Calculated properties

1. orthorhombic CoGaGe (No. 62), (001) in-plane biaxial strain of -0.75%: PBEsol volume per atom 14 Å³/atom
2. cubic SrCu (No. 221): HSE06 volume per atom 28 Å³/atom
3. tetragonal La<sub>2</sub>LuAg (No. 139): r2SCAN volume per atom 30 Å³/atom
4. orthorhombic CFN (No. 44), under an applied pressure of 3 GPa: r²SCAN+D3(BJ) volume per atom 13 Å³/atom